Calculated properties

m-ZrO2(-111) fluorinated to 18.0 F per nm², reaction Zr(CF3COO)3* + F* → Zr vacancy + ZrF(CF3COO)3(g) at a top Zr atom (originally bonded to 6 F; already out on the surface, 6.4 Å from its lattice site), for a reconstructed variant of the surface, lateral cell area 1.33 nm² by RPBE//r²SCAN+rVV10 (remark: not checked against measurements; includes a rearrangement of the surface; the surface has many rebuilt forms, and lower ones may exist; the surface is metastable, as it has a lower form) -> energy to desorb the etch product 0.47 eV
α-AlF3(01-12) with one extra AlF3 formula unit, reaction Al(en)* + 3 F* → AlF3(en)(g) (en = ethylenediamine) at the added Al atom (originally bonded to 5 F), 1.92 nm^2 surface supercell by ωB97M-V//r²SCAN+rVV10 (remark: not checked against measurements) -> energy to desorb the etch product 4.18 eV